compound & space group & system & method & remark & result \\
\hline
La2Pd2PBiO2 & P4mm, #99 & external pressure of 2.5 GPa & HSE & - & calculated band gap 0.00 eV \\
HgCdS2 & Cm & - & r²SCAN & - & volume 25.7 Å³/atom \\
RbSnInBr5Cl & P1 & - & HISS & doubtful: the cells may differ in a second way, such as a distortion that only some of them made, so their differences needn't come from the stated change & calculated band gap 3.72 eV \\
TiSnS2Se2 & Pm & at 2 GPa & rVV10 & - & lowest optical phonon at the zone centre (negative if imaginary) 62.98 cm⁻¹ \\
InAl2N3 & P3m1, #156 & under uniaxial strain of +1.5% in the [0001] direction & r²SCAN & - & mean transverse strain -0.288 % \\
MgGa2SiSb4 & I-42m & - & r²SCAN & doubtful & static dielectric constant 15.0 \\
LaYMn2Ru2P4 & C222, #21 & - & MS0 & - & density of states within about 0.4 eV of the Fermi level 0.524 states/eV per atom; energy of mixing from LaMnRuP2 and YMnRuP2 in the I-4m2 structure 15.52 meV/atom \\
YNi3ZnAl & P2/m, #10 & - & r2SCAN+SOC & - & calculated band gap 0.00 eV \\
Zr2SnN & R-3m, #166 & - & WC & - & calculated band gap 0.00 eV \\
Cs3FBr2 & P-3m1, #164 & - & BLYP & - & volume 44.7 Å³/atom \\
Na2AcYS4 & P2/m, #10 & external pressure of 6 GPa & r²SCAN & - & volume 22.4 Å³/atom \\
TaAu2 & P63/mmc, #194 & cell parameters taken from TaRh2 & HSE & - & calculated band gap 0.00 eV \\